compound; symmetry; system; functional; result; experiment
Mn3Si; Pm-3m; -; phonons alone in PBEsol, with the spins held in order, at 300 K; "ρph(300 K) 47.82 μΩ cm; phonon-limited electron mean free path at 300 K 2.3 nm"; Mn3Si (Fm-3m): resistivity 160 μΩ cm (293 K)
Sc4As3Se; Pm-3m; spin-orbit: if heavy; phonons alone in r2SCAN, at 300 K; "ρph(300 K) 18.20 μΩ cm; r2SCAN electron mean free path at 300 K, including any spin-orbit correction 13.7 nm"; -
Hf2N; P-3m1; spin-orbit: if heavy; the Boltzmann equation for a metal (on r2SCAN's electron-phonon coupling, with PBEsol's spin-orbit correction); "ρph(300 K) 42.45 μΩ cm; minimum over directions of the phonon-limited resistivity ρ at 300 K (r2SCAN, with SOC correction if any) 38.51 μΩ cm; ratio of worst-direction to best-direction resistivity in r2SCAN, after any SOC correction 1.16; r2SCAN electron mean free path at 300 K, including any spin-orbit correction 3.2 nm; τ_Drude (300 K, r2SCAN, SOC-corrected where applicable) 6.7 fs; r2SCAN resistivity of a square wire of width 8 nm at 300 K, including any spin-orbit correction 50.1 μΩ cm"; -
Hf2ZrB4N; R-3m; spin-orbit: if heavy; the Boltzmann equation for a metal (on r2SCAN's electron-phonon coupling, with PBEsol's spin-orbit correction); "ρph(300 K) 12.60 μΩ cm; minimum over directions of the phonon-limited resistivity ρ at 300 K (r2SCAN, with SOC correction if any) 12.56 μΩ cm; ratio of worst-direction to best-direction resistivity in r2SCAN, after any SOC correction 1.01; r2SCAN electron mean free path at 300 K, including any spin-orbit correction 13.5 nm; τ_Drude (300 K, r2SCAN, SOC-corrected where applicable) 15.4 fs; r2SCAN resistivity of a square wire of width 8 nm at 300 K, including any spin-orbit correction 32.2 μΩ cm"; -
RhIrP; F-43m; spin-orbit: if heavy; the Boltzmann equation for a metal (on r2SCAN's electron-phonon coupling, with PBEsol's spin-orbit correction); "ρph(300 K) 4.23 μΩ cm; minimum over directions of the phonon-limited resistivity ρ at 300 K (r2SCAN, with SOC correction if any) 4.23 μΩ cm; ratio of worst-direction to best-direction resistivity in r2SCAN, after any SOC correction 1.00; r2SCAN electron mean free path at 300 K, including any spin-orbit correction 23.1 nm; τ_Drude (300 K, r2SCAN, SOC-corrected where applicable) 22.8 fs; r2SCAN resistivity of a square wire of width 8 nm at 300 K, including any spin-orbit correction 15.6 μΩ cm"; -
ScCu2Si2; I4/mmm; spin-orbit: if heavy; phonons alone in r2SCAN, at 300 K; "ρph(300 K) 9.79 μΩ cm; r2SCAN electron mean free path at 300 K, including any spin-orbit correction 19.6 nm"; -
NbCuGa2; P4/mmm; spin-orbit: if heavy; phonons alone in r2SCAN, at 300 K; "ρph(300 K) 8.33 μΩ cm; r2SCAN electron mean free path at 300 K, including any spin-orbit correction 21.4 nm"; -
Co2P; Fm-3m; spin-orbit: if heavy; phonons alone in r2SCAN, at 300 K; "ρph(300 K) 4.59 μΩ cm; r2SCAN electron mean free path at 300 K, including any spin-orbit correction 18.2 nm"; -
Ti2GaB2; P-6m2; spin-orbit: if heavy; phonons alone in r2SCAN, at 300 K; "ρph(300 K) 17.91 μΩ cm; r2SCAN electron mean free path at 300 K, including any spin-orbit correction 9.5 nm"; -
Co4Ni3Cu; I4/mmm; -; phonons alone in PBEsol, with the spins held in order, at 300 K; "ρph(300 K) 2.36 μΩ cm; phonon-limited electron mean free path at 300 K 56.7 nm"; -
D022 TaPt3; I4/mmm; spin-orbit: if heavy; the Boltzmann equation for a metal (on r2SCAN's electron-phonon coupling, with PBEsol's spin-orbit correction); "ρph(300 K) 13.98 μΩ cm; minimum over directions of the phonon-limited resistivity ρ at 300 K (r2SCAN, with SOC correction if any) 10.52 μΩ cm; ratio of worst-direction to best-direction resistivity in r2SCAN, after any SOC correction 1.59; r2SCAN electron mean free path at 300 K, including any spin-orbit correction 11.4 nm; τ_Drude (300 K, r2SCAN, SOC-corrected where applicable) 18.3 fs; r2SCAN resistivity of a square wire of width 8 nm at 300 K, including any spin-orbit correction 22.7 μΩ cm"; -
Zr2CH2; P-3m1; spin-orbit: if heavy; phonons alone in r2SCAN, at 300 K; "ρph(300 K) 8.04 μΩ cm; r2SCAN electron mean free path at 300 K, including any spin-orbit correction 26.6 nm"; -